Simulation summary

Task: estimate the DFT-r2SCAN result for a sheet of ZrS2 (two layers, turned 180°, S over a deeper S).
Answer: electron affinity 5.32 eV

Task: estimate the DFT (LDA) result for a sheet of Bi2S3 (two layers, parallel, S over S).
Answer: electron affinity 5.62 eV

Task: estimate the PBE+D3(BJ) result for a nanosheet of WS2 (parallel bilayer, S-on-S stacking).
Answer: electron affinity 3.85 eV

Q: What does PBE+D3(BJ) give for a nanosheet of Ga2SeS (remark: doubtful)?
A: The electron affinity is 3.66 eV.

Task: estimate the rev-vdW-DF2 result for a sheet of SnBiSbTe4 (two layers, parallel, Te over Te) (remark: doubtful).
Answer: electron affinity 4.54 eV

Q: What does PBEsol+D3 give for a sheet of BiSbSe3 (two layers, turned 180°, Se over Sb) (remark: doubtful)?
A: The electron affinity is 5.10 eV.

Task: estimate the DFT (LDA) result for a nanosheet of Bi2Se3 (parallel-stacked bilayer, Se on top of Bi).
Answer: electron affinity 5.19 eV

Task: estimate the PBE+D3(BJ) result for a nanosheet of ZrAsBr (bilayer, one layer rotated by 180°, As directly above As) (remark: doubtful).
Answer: electron affinity 3.63 eV